Si(100)-(2×1), with one H on each dimer atom, then modified (H replaced by F: 3.4 per nm²), recoil ejection of F from the surface, kick along the outward normal to the F atom, which has 1 F-Si bond to the surface and is outermost, 1.18 nm² cell at 0 K, one trajectory after a recoil of 6.824 eV
functional: r2SCAN molecular dynamics
elevation of F relative to its starting height at an elapsed time of 6.76 fs: 0.53 angstrom
elevation of F relative to its starting height at an elapsed time of 14.86 fs: 1.06 angstrom
elevation of F relative to its starting height at an elapsed time of 23.86 fs: 1.53 angstrom
elevation of F relative to its starting height at an elapsed time of 35.86 fs: 2.03 angstrom
elevation of F relative to its starting height at an elapsed time of 50.86 fs: 2.53 angstrom
elevation of F relative to its starting height at an elapsed time of 67.36 fs: 3.01 angstrom